SrBePH [P3m1, #156] / DFT (PBEsol) / θD from elastic constants: 531.4 K